DFT results

compound; space group; theory; result
Cu₅Sc₄Sr; P4/mmm, #123; DFT-r2SCAN; "11 component of the elastic stiffness tensor in Voigt notation 117 GPa; 12 component of the elastic stiffness tensor in Voigt notation 57.2 GPa; 13 component of the elastic stiffness tensor in Voigt notation 54.2 GPa; 33 component of the elastic stiffness tensor in Voigt notation 130 GPa; 44 component of the elastic stiffness tensor in Voigt notation 33.2 GPa; 66 component of the elastic stiffness tensor in Voigt notation 47.4 GPa"
Al₂Ir₃Mn; P4/mmm, #123; DFT-r2SCAN; net spin moment 0.00 μ_B/atom
Ca₃Cu₇Ge₄; Imm2, #44; DFT-r2SCAN; "average Bader volume of Ca 12.9 Å^3; average Bader volume of Cu 15.6 Å^3; average Bader volume of Ge 21.1 Å^3"
CoLi₂O₆Rh₂; C2/m, #12; r2SCAN+U; "electron DOS mass mde 17 m_e; effective conduction band density of states (300 K) 1.8e+21 per cm³; ΔE to next CB (same spin) 1.29 eV; valence-band hole effective mass 4.8 m_e; mdh* 7.3 m_e; effective density of states at the valence band edge at room temperature 5e+20 per cm³"
PbSe₄Sn₂Sr; P2/m, #10; r2SCAN+rVV10; "E above hull 53 meV/atom; energy of cohesion 3.80 eV/atom; density 6.18 g cm⁻³; E_form (SOC) -0.922 eV/atom"
BaGa₆Pt₄; P-6m2, #187; DFT-r2SCAN; "orbital-resolved DOS at EF for Ba 5d (eV⁻¹ per Ba atom) 0.31; orbital-resolved DOS at EF for Pt 5d (eV⁻¹ per Pt atom) 0.27; orbital-resolved DOS at EF for Ga 4s (eV⁻¹ per Ga atom) 0.091; orbital-resolved DOS at EF for Ga 4p (eV⁻¹ per Ga atom) 0.30"
SrIr4Si3; P4/mmm; DFT-r2SCAN; calculated E_gap with SO coupling 0.00 eV
Br₃ClGd₂H₂; P3m1, #156; r2SCAN+rVV10; formation energy from the elements -1.82 eV/atom
Rb2AgSbCl6; P21/c; r2SCAN+rVV10; "nearest-neighbour Sb–Cl distance 2.65 Å; nearest-neighbour Ag–Cl distance 2.69 Å; nearest-neighbour Rb–Cl distance 3.29 Å"
RbLuZnTe2S; Cmcm; DFT-HSE06; calculated energy gap 2.00 eV
C₆H₈BaO₁₀S₂; P-1, #2; DFT-r2SCAN; r2SCAN band gap without spin-orbit coupling 3.56 eV
Al₆Ca₄O₁₂S; I-43m, #217; DFT-HSE06; calculated energy gap 4.96 eV